DFT results

compound	symmetry	method	ΔEf [eV/atom]
TaO2I	Cmcm	optB86b-vdW	-2.3
CsMnI3	P63/mmc	r2SCAN+U	-1.3
CaHf2S4	C2/m	r²SCAN	-1.9
CuSbBr	R-3m	r2SCAN+rVV10	-0.2
Rb3SbTe4	I-43m	r2SCAN+rVV10	-0.8
InGaS3	R3m	optB86b-vdW	-0.6
Sr2PtZnGe2	P-6m2	GGA-PBEsol	-0.7
TaSe3	P21/m	r2SCAN+rVV10	-0.8
wurtzite-stannite Cu2CdGeS4	Pmn21	r2SCAN+rVV10	-0.5
ordered Ga0.75Al0.25Se	P3m1	rev-vdW-DF2	-0.6
CeTaN3	P4mm	r²SCAN	-1.5
LuCoC2	Amm2	r²SCAN	-0.4
NbP5O15	C2	r²SCAN	-2.3
Zr6ReTe2	P-62m	r²SCAN	-0.6
Rb2Ba2PI3	R-3m	r2SCAN+rVV10	-1.7
HfBeB	I41md	r²SCAN	-0.6
BaZnSbF	P4/nmm	HSE	-1.9
ZnAu2Br4	Ima2	r²SCAN	-0.5
Mg3B5C	P-62m	r²SCAN	-0.2
Ho3In5	Cmcm	r²SCAN	-0.6
InRhO3	Pnma	r²SCAN	-1.3
LiLaSn	F-43m	r²SCAN	-0.6
HfTiZnB2	Amm2	r²SCAN	-0.8
Si2SeCl2	Cmcm	r2SCAN+D4	-0.8